compound, system, method, remark, result
amorphous HfO2 with 6.7 OH per nm², "reaction Hf(NMe2)4 → HfC8H24N4(H)* (in which the surface's O-H bond parts, with what it took from the surface in brackets; Hf(NMe2)4 = tetrakis(dimethylamido)hafnium) at a full inhibitor layer of phenylphosphonic acid (bound by PhPO3H2 + OH* → PC6H5O3* + H* + H2O; 3.3 per nm²), less one molecule per cell,, 1.19 nm² cell, gas at 10 Pa", transition-state theory on ωB97M-V//r²SCAN+rVV10, "not checked against measurements; from a constrained structure, not a true saddle; one patch of a glass that a learned potential made; the product can fall back, so it assumes a further step that takes 1 s; the top may be a constrained point on the way into the layer; with estimated vibrations", "log10 of the net rate per site in s⁻¹ at 150 °C, ignoring competing reactions -4.7; log10 of the net rate per site in s⁻¹ at 250 °C, ignoring competing reactions -7.7; log10 of the net rate per site in s⁻¹ at 350 °C, ignoring competing reactions -9.8"
bare TiN(100), "reaction C4H7O2* → C3H7* + CO2 at a full inhibitor layer of butanoic acid (bound by nPrCOOH → C4H7O2* + ½ H2; 5.6 per nm²), 1.78 nm² cell", transition-state theory on optB88-vdW//r²SCAN+rVV10, r2SCAN+rVV10 missed its lab check on layers' densities and losses; a higher saddle may lie on the way; faster ways of decomposing weren't searched; the loss may only thin the layer; with estimated vibrations, "log10 of the net rate per site in s⁻¹ at 150 °C, ignoring competing reactions -22.5; log10 of the net rate per site in s⁻¹ at 250 °C, ignoring competing reactions -15.6; log10 of the net rate per site in s⁻¹ at 350 °C, ignoring competing reactions -11.0; log10 of the net rate per site in s⁻¹ at 450 °C, ignoring competing reactions -7.6"
clean Ru(0001), "reaction [C6H17N2Si]* + HfCp2Me2 → Me* + [C6H17N2Si]Hf(C5H5)2Me* (HfCp2Me2 = bis(cyclopentadienyl)dimethylhafnium) at a full inhibitor layer of bis(dimethylamino)dimethylsilane (bound by SiMe2(NMe2)2 → SiC6H17N2* + ½ H2; 1.9 per nm²), slab cell with a surface area of 1.57 nm²", r²SCAN+rVV10, not checked against measurements; an unconfirmed saddle, apparent barrier (transition state vs. separated reactants) 1.69 eV; energy barrier with respect to the adsorbed state 2.38 eV
amorphous SiO2 with 4.1 OH per nm², "reaction O-H* + Ir(MeCp)(chd) → O-Ir(MeCp)(chd·H)* (Ir(MeCp)(chd) = (1,3-cyclohexadiene)(methylcyclopentadienyl)iridium), 1.45 nm² cell, gas at 10 Pa", transition-state theory on r²SCAN+rVV10, this method missed its lab check on sticking probabilities; one patch of a glass that a learned potential made; the saddle may be that of another motion; the slab has a lower form; with estimated vibrations, "base-10 logarithm of the Arrhenius A factor for reaction from the adsorbed precursor state in s⁻¹ at 250 °C 11.9; log k (base 10, k in s⁻¹) for the surface reaction from the adsorbed state at 250 °C 3.6"
clean W(110), "reaction C6H6N* + H2 → aniline + H* at a full inhibitor layer of aniline (bound by aniline → C6H6N* + ½ H2; 2.7 per nm²), slab cell with a surface area of 1.48 nm²", rev-vdW-DF2//r²SCAN+rVV10, r2SCAN+rVV10 missed its lab check on layers' densities and losses, "energy barrier with respect to the adsorbed state 0.81 eV; apparent barrier (transition state vs. separated reactants) 0.73 eV; largest barrier from any local minimum along the path 1.90 eV; ΔE_r for forming the adsorbed products from the non-interacting reactants -0.27 eV; overall reaction energy, separated reactants to separated products 1.90 eV; energy required to desorb the gaseous product 2.17 eV"
clean Cu(111), "dicarbonyl(cyclopentadienyl)cobalt adsorbed on a full inhibitor layer of acetic acid (bound by AcOH → C2H3O2* + ½ H2; 6.7 per nm²), slab cell with a surface area of 1.48 nm²", r²SCAN+rVV10, not checked against measurements, "energy of molecular adsorption, with negative values meaning bound -0.45 eV"